| Formula | Symmetry | Theory | Result |
|---|---|---|---|
| As₄CaPa₂ | No. 122 | HSE06 | calculated direct gap Eg^dir 0.82 eV |
| LaNi₂O₆Sr | No. 155 | r2SCAN | largest local moment 0.65 Bohr magnetons; Js 0.11 T; magnitude of the spin polarization at the Fermi level 98 %; energy of the lowest non-ferromagnetic order relative to the ferromagnetic state 29 meV per magnetic atom |
| Zr5Pb3B | P63/mcm | PBEsol | volume 20.6 Å³/atom |
| UPt3B2 | P6/mmm | PBE | calculated density 16.20 g/cm^3; E_compound − E_competing phases 274 meV per atom; E_coh 6.16 eV/atom; DOS at the Fermi level 1.22 per eV per atom |
| K2PtTe2 | Immm | HSE06 | calculated energy gap 1.53 eV |
| H₉Th₂Ti₄ | No. 146 | r2SCAN | formation energy -0.44 eV/atom |
| K2Al2Ti3O10 | C2/m | HSE06 | calculated direct gap Eg^dir 3.48 eV |
| CaO₁₂P₄Sr | No. 5 | HSE06 | calculated energy gap 7.35 eV |